Simulation summary

A neutral Au vacancy (site 2 of 5) in Au12CuIn3 (P4/mmm) (32-atom cell, from the pure elements) was studied in BEEF-vdW (remark: doubtful: it includes the strain energy of another functional's geometry), where its defect formation enthalpy ΔHf equals -0.08 eV.
Within DFT-PBEsol, the (100) surface of tetragonal CuAuSn (I4/mmm) (4.1-Å-thick slab) is found to have an electron work function of 4.33 eV.
Within DFT-r2SCAN, neutral antisite Sb on the S sublattice in monoclinic Ba4SbS2 (P2_1/m) (simulation box of 28 atoms) is found to have an electronic DOS in a window of about ±0.4 eV centered on the Fermi energy of 0.502 states/eV per atom.
tetragonal Co2Zn2Ga (P4/mbm) was studied in AM05, where its electronic DOS in a window of about ±0.2 eV centered on the Fermi energy equals 0.430 states/eV per atom.
Within HSEsol+SOC, La2Os4Ga3CuC2 (I4mm) (remark: doubtful: it includes the strain energy of another functional's geometry) is found to have an alloy formation enthalpy from the P4/mmm parent compounds LaOs2Ga2C and LaOs2Cu2C of -63.49 meV atom⁻¹.
The (10-10) surface of hexagonal Hf3Rh2NiGa3 (P-62m) (6.1-Å-thick slab) was studied in PET-OMat-S (machine-learned potential), where its specific surface energy equals 1.81 J/m².
tetragonal Hf2AgZn2 (P4/mbm) was studied in r2SCAN+rVV10, where its atomic volume equals 17.5 Å³/atom.
Within rVV10, monoclinic SnGeSTe (Pm) is found to have an electron band mass of 0.28 m0.
Cd3Zn3S4Se2 (Cm) was studied in PET-OMat-S (machine-learned potential), where its shear modulus (VRH average) equals 22.39 GPa, its VRH Young's modulus equals 59.17 GPa, its Poisson's ratio (Hill) equals 0.321, its polycrystalline P-wave velocity equals 4.254 km/s, its transverse elastic wave velocity in the polycrystal equals 2.183 km/s and its θD from the mean sound velocity equals 251.9 K.
Within MACE-MPA-0 (machine-learned potential), a neutral Se vacancy (next to 1 Hf and 2 V) in HfVS2Se2 (Cm) (36-atom cell, from the pure elements) (remark: doubtful: it includes the strain energy of another functional's geometry) is found to have a defect formation enthalpy ΔHf of 0.81 eV.
The (010) surface of monoclinic InGeTe3 (P2_1/m) (8.5-Å-thick slab) was studied in vdW-DF3-opt1, where its electronic DOS in a window of about ±0.2 eV centered on the Fermi energy equals 0.462 states/eV per atom.
Neutral antisite Mg on the Zr sublattice in cubic MgZrPdAg (F-43m) (32-atom supercell, elemental reference states) was studied in DFT-HSE06 (remark: doubtful: it includes the strain energy of another functional's geometry), where its defect formation enthalpy ΔHf equals -0.18 eV.
tetragonal HfNb2Mo (P4/mmm) was studied in DFT-r2SCAN, where its lattice parameter a equals 3.250 Å and its unit-cell parameter c equals 6.943 Å.
GeSeTe (Pmm2) was studied in rVV10, where its ΔEf equals -0.07 eV atom⁻¹.
A (001) film of HfNb6Mo2 (about 9 Å thick (on the ordered crystal's own axes), with Ta for the outermost Nb) was studied in MS-B86bl, where its electron work function equals 3.58 eV.
W on the Si site (site 1 of 3) in HP2-silicon(IV) sulfide (P2_1/c) (sublattice concentration 1/12) was studied in optB88-vdW, where its calculated energy separation between the highest filled and lowest empty states equals 0.487 eV.
orthorhombic Cr4AgZnTe4Se4 (Imm2) was studied in DFT-HSE06, where its electronic DOS in a window of about ±0.4 eV centered on the Fermi energy equals 0.202 states/eV per atom, its degree of spin polarisation around EF equals 25.79 % and its maximum atom-resolved spin moment equals 3.248 Bohr magnetons.
Sr2Cu3InSn4 (P-4m2) was studied in PBEsol+D3(BJ), where its electronic DOS in a window of about ±0.4 eV centered on the Fermi energy equals 0.332 states/eV per atom.
The (001) surface of orthorhombic barium sulphate (Pnma) (7.1-Å-thick slab) was studied in DFT (LDA) (remark: doubtful: it includes the strain energy of another functional's geometry), where its specific surface energy equals 0.56 J/m².
Within DFT (LDA), a neutral Ti vacancy defect in orthorhombic TiCoAl (Cmcm) (simulation box of 36 atoms) is found to have an electronic DOS in a window of about ±0.4 eV centered on the Fermi energy of 0.872 states/eV per atom.
Within DFT-PBEsol, trigonal PbCo2F6 (P-31m) is found to have a maximum atom-resolved spin moment of 2.559 Bohr magnetons.
The (11-20) surface of rhombohedral MgAgCl3 (R-3) (6.5-Å-thick slab) was studied in DFT-r2SCAN, where its specific surface energy equals 0.26 J/m².
The (010) surface of orthorhombic Ti2AgAl3 (Cmmm) (12.4-Å-thick slab) was studied in EAM (force field), where its specific surface energy equals 1.28 J/m².
Within r2SCAN+rVV10, the (10-10) surface of trigonal Rh2Co (P-3m1) (4.6-Å-thick slab) is found to have an electronic DOS in a window of about ±0.2 eV centered on the Fermi energy of 1.133 states/eV per atom, a degree of spin polarisation around EF of -18.61 % and a maximum atom-resolved spin moment of 2.200 Bohr magnetons.
The (100) surface of tetragonal W3Si4 (I4/mmm) (7.9-Å-thick slab) was studied in DFT-r2SCAN, where its electronic DOS in a window of about ±0.2 eV centered on the Fermi energy equals 0.490 states/eV per atom.
Sb on the Te site (9-fold site) in monoclinic WSnS2Te2 (Cm) (sublattice concentration 1/12) was studied in DFT-HSE06 (remark: doubtful: it includes the strain energy of another functional's geometry), where its substitutional energy equals -0.20 eV.
A neutral Si-on-C antisite in SnSi6C (P1) (32-atom cell, from the pure elements) was studied in r2SCAN+rVV10 (remark: doubtful: it includes the strain energy of another functional's geometry), where its defect formation enthalpy ΔHf equals -0.88 eV.
Within DFT-r2SCAN, yttrium hypocarbide electride (R-3m) is found to have a ΔEf of -0.48 eV atom⁻¹.
Within DFT-HSE06, Hf2TiSiC4 (P3m1) is found to have an atomic volume of 13.8 Å³/atom.
Within HSE12s, the (110) surface of Nb5Mo4Cu (P4/mmm) (9.1 Å film) is found to have an electron work function of 4.54 eV.
Within HSEsol, the (010) surface of monoclinic SrBiO2Br (P2_1/m) (10.6-Å-thick slab) is found to have a calculated lowest direct band-gap energy E_dir of 4.155 eV.
The (010) surface of monoclinic La6NO5 (C2/m) (5.4-Å-thick slab) was studied in DFT-r2SCAN, where its electronic DOS in a window of about ±0.2 eV centered on the Fermi energy equals 0.801 states/eV per atom.